DFT results

Calculations on Hf2TiSSe5 (Cm) (at 3 GPa) with r2SCAN+D3(BJ) yield a longest distance from Se to its first shell of neighbours of 2.651 Å and a change in volume of -7.052 %.
Calculations on SrCa4CdSe6 (C2/m) (-1.2% biaxial strain in the (010) plane) with DFT (r2SCAN) yield a longest distance from Se to its first shell of neighbours of 3.067 Å and a strain normal to the (010) plane of 0.900 %.
Calculations on Zn2SnTe2Se2 (P2) (at 6 GPa) with DFT (r2SCAN) yield a longest distance from Se to its first shell of neighbours of 2.543 Å and a change in volume of -11.31 %.
With r2SCAN+D3(BJ), we obtain for InSbSe3 (Cmc2_1, no. 36) (-1.5% uniaxial strain parallel to [100]) a longest distance from Se to its first shell of neighbours of 3.084 Å and a mean transverse strain of 0.625 %.
Calculations on BSeCl (Amm2, no. 38) with HSE06+D3 yield a longest distance from Se to its first shell of neighbours of 1.961 Å.
With DFT (r2SCAN), we obtain for Y6C3Se2S (C2/m) (+1% biaxial strain in the (001) plane) a longest distance from Se to its first shell of neighbours of 2.914 Å and a strain normal to the (001) plane of -0.539 %.
Calculations on ZrIr2SSe5 (Cm) (at 1.5 GPa) with r2SCAN+rVV10 yield a longest distance from Se to its first shell of neighbours of 2.672 Å and a change in volume of -3.756 %.
With DFT (r2SCAN), we obtain for Pb5Se3Te2 (Immm, no. 71) (at p = 2 GPa) a longest distance from Se to its first shell of neighbours of 3.141 Å and a change in volume of -3.859 %.
Calculations on Ca6Se3O2 (C2/m, no. 12) (-0.5% (001) biaxial strain) with DFT (r2SCAN) yield a longest distance from Se to its first shell of neighbours of 2.914 Å and a strain normal to the (001) plane of 0.285 %.
Calculations on Sn3GeSe4 (Cm, no. 8) (at p = 1.5 GPa) with DFT-PBEsol yield a longest distance from Se to its first shell of neighbours of 3.020 Å and a change in volume of -6.995 %.
Calculations on GaInAg2Se2Te2 (C2, no. 5) (+3% (001) biaxial strain) with hybrid DFT (HSE06) yield a longest distance from Se to its first shell of neighbours of 2.827 Å and a strain normal to the (001) plane of -2.310 %.
Calculations on Hg2Te2Se3S (Cm) (+1.5% biaxial strain in the (001) plane) with r2SCAN+D3(BJ) yield a longest distance from Se to its first shell of neighbours of 2.826 Å and a strain normal to the (001) plane of -0.707 %.
Calculations on beta-Ga2Se3 (Cc) (+3% biaxial strain in the (010) plane) with DFT (r2SCAN) yield a longest distance from Se to its first shell of neighbours of 2.508 Å and a strain normal to the (010) plane of -1.390 %.
Calculations on Mg2Cd3S4Se (Imm2) (+0.75% biaxial strain in the (001) plane) with DFT (r2SCAN) yield a longest distance from Se to its first shell of neighbours of 2.637 Å and a strain normal to the (001) plane of -1.144 %.
Calculations on Au4Fr4Se3S (Imm2, no. 44) (at p = 3 GPa) with DFT (r2SCAN) yield a longest distance from Se to its first shell of neighbours of 2.428 Å and a change in volume of -13.34 %.
With DFT (r2SCAN), we obtain for NaCuSe (Cmcm) (at 2 GPa) a longest distance from Se to its first shell of neighbours of 2.265 Å and a change in volume of -6.649 %.
Calculations on SbSeCl (C2/m, no. 12) (+3% (100) biaxial strain) with HSE06+D3 yield a longest distance from Se to its first shell of neighbours of 2.789 Å.
Calculations on PbCd3Se3Te (Pmm2) (+1.5% biaxial strain in the (010) plane) with DFT (r2SCAN) yield a longest distance from Se to its first shell of neighbours of 2.988 Å and a strain normal to the (010) plane of -1.809 %.
With DFT (r2SCAN), we obtain for Al2SSe2 (Cc) (+2% biaxial strain in the (010) plane) a longest distance from Se to its first shell of neighbours of 2.457 Å and a strain normal to the (010) plane of -1.077 %.
With DFT (r2SCAN), we obtain for BeInAlTeSe3 (P1) a longest distance from Se to its first shell of neighbours of 2.625 Å.
With DFT (r2SCAN), we obtain for gamma-Sr2GeSe4 a longest distance from Se to its first shell of neighbours of 2.379 Å.
With rVV10, we obtain for Ti2SSe3 (Pm, no. 6) (-3% uniaxial strain parallel to [100]) a longest distance from Se to its first shell of neighbours of 2.599 Å and a mean transverse strain of 0.377 %.
With hybrid DFT (HSE06), we obtain for Mg8SeSTe6 (Pm, no. 6) (+2% uniaxial strain parallel to [010]) a longest distance from Se to its first shell of neighbours of 2.597 Å and a mean transverse strain of -0.699 %.
With hybrid DFT (HSE06), we obtain for ZnAg2SiSSe3 (Cm, no. 8) (-1.6% (100) biaxial strain) a longest distance from Se to its first shell of neighbours of 2.659 Å and a strain normal to the (100) plane of 1.402 %.
With DFT (r2SCAN), we obtain for Hg5CdSe2Te4 (Cm, no. 8) (at p = 2 GPa) a longest distance from Se to its first shell of neighbours of 2.693 Å and a change in volume of -4.115 %.
Calculations on NbRbSe3 (Cmc2_1, no. 36) (-1% (001) biaxial strain) with DFT (r2SCAN) yield a longest distance from Se to its first shell of neighbours of 2.901 Å and a strain normal to the (001) plane of 0.175 %.
With hybrid DFT (HSE06), we obtain for ZnCd3Se3Te (Cm, no. 8) (at p = 4.5 GPa) a longest distance from Se to its first shell of neighbours of 2.621 Å and a change in volume of -7.533 %.
Calculations on Mo2SSe2Te (Pm, no. 6) (+2% (001) biaxial strain) with HSE06+D3 yield a longest distance from Se to its first shell of neighbours of 2.534 Å and a strain normal to the (001) plane of -1.208 %.
Calculations on ZnMg3Se4 (Amm2, no. 38) (+1% (010) biaxial strain) with DFT (r2SCAN) yield a longest distance from Se to its first shell of neighbours of 2.624 Å and a strain normal to the (010) plane of -1.044 %.
With hybrid DFT (HSE06), we obtain for AgY2NaSe4 (P2/m, no. 10) (-3% uniaxial strain parallel to [010]) a longest distance from Se to its first shell of neighbours of 3.016 Å and a mean transverse strain of 0.899 %.
With DFT (r2SCAN), we obtain for ferroselite (iron diselenide) (+1% (010) biaxial strain) a longest distance from Se to its first shell of neighbours of 2.547 Å and a strain normal to the (010) plane of -0.261 %.
With r2SCAN+D3(BJ), we obtain for P2Se (P2_1/m, no. 11) (-1.5% (001) biaxial strain) a longest distance from Se to its first shell of neighbours of 2.303 Å and a strain normal to the (001) plane of 0.723 %.